Simulation summary

Ta2Mo5C3N4 (P-6m2) was studied in DFT (LDA), where its mean density of states in a window of roughly ±0.4 eV centred on EF equals 0.423 states/eV per atom.

I_Te in tetragonal Cu2SiTe4 (#121) (12.5% I doping) was studied in WC, where its mean density of states in a window of roughly ±0.4 eV centred on EF equals 0.539 states/eV per atom.